Simulation summary

- Cu₂Ru₂O₅ (copper ruthenium oxide) (space group Pmmn): DFT (r2SCAN) volume 12.6 Å³/atom
- TiFeAl (space group Cmcm), (110) surface: DFT-PBEsol vacuum work function 4.52 eV
- ZnNi₃O₄ (zinc nickel oxide) (space group R3m): r2SCAN+U density ρ 6.47 g cm⁻³, formation energy ΔE_cp relative to the most competing phases 85 meV/atom
- MoPdAg₂ intermetallic (space group P2/m): DFT (r2SCAN) net magnetic moment μ 0.00 μB/atom
- VCr₃Ni₃ intermetallic (space group P2₁/m), spin-unpolarized: DFT (r2SCAN) density ρ 8.17 g cm⁻³, atomization energy per atom 4.09 eV atom⁻¹, electronic density of states at the Fermi level N(E_F) 0.77 per eV per atom
- cubic Hf3N4 (space group I-43d), no spin: DFT (r2SCAN) density ρ 13.02 g cm⁻³, atomization energy per atom 7.25 eV atom⁻¹ [observed: Hf3N4 (cubic (c-Hf3N4), I-43d): density = 13.06 g/cm³]
- La₂VO₅ (lanthanum vanadium oxide) (space group Pnma): r2SCAN+U volume 15.4 Å³/atom
- FeSi₃ (iron silicide) (space group Pmmm): DFT (r2SCAN) volume 13.3 Å³/atom
- SrMgTe₂ (strontium magnesium telluride) (space group P-3m1): r2SCAN+rVV10 bulk modulus B_0 43 GPa
- Sc₂NiPt intermetallic (space group Fm-3m): DFT (r2SCAN) ΔH_f -0.91 eV atom⁻¹
- NbVP2S6 (space group C2): DFT (r2SCAN) site magnetic moment (max.) 2.12 μ_B, net magnetization 0.00 T
- Cr₄B (chromium boride) (space group Cmcm): DFT (r2SCAN) net magnetic moment μ 0.00 μB/atom
- MgInGaSe₄ (magnesium indium gallium selenide) (space group I-4), (100) surface plane: r2SCAN+rVV10 ionisation energy 6.15 eV
- VZnC (vanadium zinc carbide) (space group P1): DFT (r2SCAN) ΔH_f -0.30 eV atom⁻¹
- Re2FeB6 (space group P63/mmc): DFT (r2SCAN) bulk modulus B_0 321 GPa
- VPd₆Ga intermetallic (space group P4/mmm): DFT (r2SCAN) shear modulus G 63 GPa, elastic modulus 169 GPa
- Cu5NbO4 (space group P1): DFT (r2SCAN) volume 12.8 Å³/atom
- YCoC₂ (yttrium cobalt carbide) (space group Amm2): DFT (r2SCAN) bulk modulus B_0 179 GPa
- Fe₇Si (iron silicide) (space group Pm-3): DFT (r2SCAN) density ρ 7.37 g cm⁻³, formation energy ΔE_cp relative to the most competing phases 79 meV/atom, atomization energy per atom 4.71 eV atom⁻¹, electronic density of states at the Fermi level N(E_F) 0.64 per eV per atom [observed: Fe7Si (phase not stated): density = 7.49 g/cm³ (initial density of shock-wave samples)]
- α-PbO2-type SnO2 (space group Pbcn), no spin: r2SCAN+rVV10 density ρ 7.08 g cm⁻³, atomization energy per atom 4.99 eV atom⁻¹ [observed: SnO2 (cassiterite, P42/mnm): density = 6.8 g/cm³ (natural mineral, specific gravity); SnO2 (rutile, P42/mnm): cohesive energy = 330 kcal/mol]
- ZnFeAuSe₃ (zinc iron gold selenide) (space group P2₁): r2SCAN+rVV10 volume 22.6 Å³/atom
- Ta2Ni8Cu2Zn5Al3 (space group P-6m2): DFT (r2SCAN) bulk modulus B_0 159 GPa
- BaSiO3 (space group P212121): DFT (r2SCAN) density ρ 4.41 g cm⁻³, formation energy ΔE_cp relative to the most competing phases 15 meV/atom, atomization energy per atom 6.27 eV atom⁻¹ [observed: density = 4.4 g/cm³]
- WBe₂C₂ (tungsten beryllium carbide) (space group P6₃/mmc): DFT (r2SCAN) bulk modulus B_0 291 GPa